Calculated properties

4H-SiC (space group P6$_{3}$mc, #186), F interstitial adjacent to Ga substituting for Si, 4H polytype, charge -1, spin 1/2, on the hexagonal site of Si, about C1 symmetry, nucleus: F with 2 Si at 1.79 to 1.97 Å and 1 Ga at 1.95 Å, part of the defect, 2.25 Å from the atom with the most spin by r²SCAN on HSE06 geometries (remark: this charge is never the stable one) → net spin on the atom (in its Voronoi cell) 0.057 electrons
sapphire (Al$_{2}$O$_{3}$), Y substituting for Al adjacent to Si substituting for Al, charge 0, spin 1/2, about C3 symmetry, nucleus: Si with 3 O at 1.71 Å, part of the defect and with the most spin by r²SCAN on HSE06 geometries (remark: this charge is never the stable one) → net spin on the atom (in its Voronoi cell) 0.484 electrons